Computed values

Mg3Si2Te6 in P-31c, No. 163 by r²SCAN+rVV10 => theoretical density 4.70 g/cc, energy relative to competing phases -22 meV per atom, cohesive energy per atom 3.35 eV per atom
AsTeI in R3m, No. 160 by HSE06+D3 => mean atomic volume 30 Å3/atom